Simulation summary

## α-cristobalite SiO2(101) with 2.4 OSiMe3 and 2.4 OH per nm², etch step (*O)Si(CH3)3 + HBr(g) → (*O)SiBr(CH3)2 + CH4(g) (HBr replacing CH3), 1.63 nm² cell
transition-state theory on ωB97M-V//r2SCAN+rVV10 results
remark: r2SCAN+rVV10 missed its lab check on barriers
log10 of the rate of crossing the barrier in s⁻¹ (from the gas at 1 Torr, per free site, 25 °C): -18.1
log10 of the rate of crossing the barrier in s⁻¹ (from the gas at 1 Torr, per free site, 250 °C): -9.3
log10 of the rate of crossing the barrier in s⁻¹ (from the gas at 1 Torr, per free site, 600 °C): -4.5
log10 of the rate constant of crossing the barrier in s⁻¹ (from the adsorbed state, 25 °C): -13.0
log10 of the rate constant of crossing the barrier in s⁻¹ (from the adsorbed state, 250 °C): -2.1
log10 of the rate constant of crossing the barrier in s⁻¹ (from the adsorbed state, 600 °C): 3.7

## Cl-covered Si(001)-2×1, strained by +1.5% in its plane, reaction SiH4(g) + Cl* → H* + SiH3Cl(g) (exchange with a surface group; the two bonds swap partners) at a surface Si atom, 2.44 nm² cell
transition-state theory on HSE06-D3(BJ)//r2SCAN+rVV10 results
remark: not checked against measurements
log10 of the rate of crossing the barrier in s⁻¹ (from the gas at 1 Torr, per free site, 400 °C): -7.4
log10 of the rate of crossing the barrier in s⁻¹ (from the gas at 1 Torr, per free site, 600 °C): -4.9
log10 of the rate of crossing the barrier in s⁻¹ (from the gas at 1 Torr, per free site, 800 °C): -3.4
log10 of the rate of crossing the barrier in s⁻¹ (from the gas at 1 Torr, per free site, 1000 °C): -2.3